Task: estimate the r²SCAN result for the (110) surface of Y2CoAl [P4/mmm] (4.8 Å film).
Answer: average nearest-neighbor distance 2.667 angstrom, extent of the slab's atomic coordinates along the surface normal 2.878 angstrom and separation of the closest pair of atoms 2.544 angstrom

Q: What does r²SCAN give for the (11-20) surface of Al₄NiPtRu₂ [R-3m] (8.4 Å thick)?
A: The average nearest-neighbor distance is 2.502 angstrom, the extent of the slab's atomic coordinates along the surface normal is 6.477 angstrom and the separation of the closest pair of atoms is 2.431 angstrom.

Task: estimate the HSE06 result for the (10-10) surface of Rb2AgCoCl6 [P-3m1] (11.8 Å film).
Answer: average nearest-neighbor distance 2.521 angstrom, extent of the slab's atomic coordinates along the surface normal 9.823 angstrom and separation of the closest pair of atoms 2.266 angstrom

Q: What does r²SCAN give for the (010) surface of Pd₂Ta [Immm] (9.6 Å thick)?
A: The average nearest-neighbor distance is 2.731 angstrom, the extent of the slab's atomic coordinates along the surface normal is 7.659 angstrom and the separation of the closest pair of atoms is 2.691 angstrom.